crystal & space group & method & energy by which the lowest direct gap exceeds the band gap with the DD-r2SCANH functional [eV] \\
\hline
Rb$_{2}$Ba(O$_{2}$)$_{2}$ & I$\bar{4}$2d & DD-r2SCANH with spin-orbit coupling & 0.14 \\
double perovskite Cs$_{2}$AgGaBr$_{6}$ & - & DD-r2SCANH with spin-orbit coupling & 0.00 \\